| Formula | Symmetry | Functional | ΔH_f [eV/atom] |
|---|---|---|---|
| Sc3Ru3Ge2Si | P-62m | r2SCAN | -0.97 |